Formula  Space group  Case  Method  Result
CuAgTl2Sn4P8  No. 5  -  PET-OMat-S (machine-learned potential)  B0 57 GPa
ordered AlAs0.5P0.5  No. 115  neutral V_As, calculated in a cell of 32 atoms  DFT (PBE)  net magnetic moment of the simulation cell (spin only) 0.925 Bohr magnetons; maximum local spin moment 0.033 Bohr magnetons
In2S3(0001) slab  No. 167  film thickness 11.9 Å  DFT (PBE)  mean nearest-neighbour distance 2.584 Å; slab thickness d between the centres of the outermost atoms 9.131 Å; shortest interatomic distance d_min 2.509 Å
TaMo3N4  No. 187  C_N (next to 3 Mo and 3 Ta), 6.25% C-doped  DFT (PBEsol)  a-axis length 2.863 Å; lattice parameter c 11.36 Å; ΔV/V (per-atom volumes) 0.375 %